Computed values

r²SCAN+rVV10 run on Ho-doped polar orthorhombic HfO2 (Pca2₁) with Ho on 12.5% of cation sites and charge-compensating vacancies on 3.12% of O sites, zero stress, single Hf28Ho4O62 SQS, lowest-energy unconstrained switching path found, 32 f.u. reversed (remark: 4f levels left out) finished: transition-state volume per cation = 33.81 Å³, computed bandgap energy (at the transition state) = 4.50 eV